DFT results

HfCl4 adsorbed on amorphous SiO2 with 2.1 OSiMe3 and 2.1 OH per nm², coverage 0.69 per nm², intact by r2SCAN+rVV10 (remark: distant slab atoms move, so it may depend on the cell's size; one small patch, and a learned potential made the glass; the surface is metastable, as it has a lower form) → deformation energy of the surface 0.67 eV, deformation energy of the adsorbate 1.10 eV, interaction energy of the deformed adsorbate and surface -3.19 eV, nonlocal dispersion term of the adsorption energy -0.57 eV, zero-point energy change on adsorption 0.02 eV, highest harmonic wavenumber of the adsorbate 361 cm-1
ZrI₄ bound to hydroxylated α-Al₂O₃(0001), areal density of bridging OH 15.3/nm², molecular adsorption, coverage 0.73 nm⁻² by r2SCAN+rVV10 → deformation energy of the surface 1.89 eV, deformation energy of the adsorbate 3.36 eV, interaction energy of the deformed adsorbate and surface -8.05 eV, nonlocal dispersion term of the adsorption energy -0.80 eV, zero-point energy change on adsorption 0.02 eV, highest harmonic wavenumber of the adsorbate 217 cm-1
NF3 adsorbed on bare TiN(111), ending in Ti, coverage 1.08 per nm², intact by r2SCAN+rVV10 (remark: the slab's magnetism is unchecked; the slab's magnetism is probably much exaggerated; at best metastable, as a reacted form is lower in r2SCAN+rVV10) → deformation energy of the surface 0.01 eV, deformation energy of the adsorbate 0.05 eV, interaction energy of the deformed adsorbate and surface -0.51 eV, nonlocal dispersion term of the adsorption energy -0.20 eV, zero-point energy change on adsorption -0.05 eV, highest harmonic wavenumber of the adsorbate 669 cm-1
H₂O₂ on fluorinated monoclinic HfO₂(001) with F_br at 7.6 nm⁻², molecular adsorption, coverage 0.95 nm⁻² by r2SCAN+rVV10 (remark: one of several forms of this termination; the surface is metastable, as it has a lower form) → deformation energy of the surface 0.32 eV, deformation energy of the adsorbate 0.09 eV, interaction energy of the deformed adsorbate and surface -1.96 eV, nonlocal dispersion term of the adsorption energy -0.25 eV, zero-point energy change on adsorption 0.10 eV, highest harmonic wavenumber of the adsorbate 3506 cm-1